Computed values

Compound	Symmetry	Theory	Result
triclinic C$_9$H$_{17}$NO$_2$	P-1	r²SCAN+rVV10 shifted to the HSE06 gap	589 nm refractive index along an indicatrix axis inclined at 53° to b 1.60; principal index of refraction at λ = 589 nm with vibration direction 40° from c 1.63; refractive index n at 47° from [100] (λ = 589 nm) 1.67
monoclinic As$_3$Ca$_6$P	P2$_1$/c	r²SCAN+rVV10 shifted to the HSE06 gap	principal index of refraction at λ = 589 nm with vibration direction 14° from c 3.39; refractive index n at 49° from [100] (λ = 589 nm) 3.42; index of refraction for b-polarized light (589 nm) 3.51
orthorhombic Dy$_2$OS$_2$	Pnma	r²SCAN shifted to the HSE06 gap	refractive index along the a axis at 589 nm 2.34; index of refraction for b-polarized light (589 nm) 2.49; c-axis refractive index at 589 nm 2.48
tetragonal CuLi$_5$O$_2$S	P4/mmm	r²SCAN shifted to the HSE06 gap	ordinary index n$_o$ at 589 nm (E ⊥ c) 1.96; c-axis refractive index at 589 nm 1.92